First-principles data

Within GGA-PBEsol, monoclinic ordered TiSi₀.₅Ge₀.₅ (space group No. 12) (+2% biaxial strain in the (001) plane) (remark: doubtful) is found to have a mean Fermi velocity of 3.601 10⁵ m/s.

Within GGA-PBEsol, cubic Tl₂MgZnH₆ (thallium magnesium zinc hydride) (space group No. 225) is found to have an electron effective mass of 0.24 electron masses.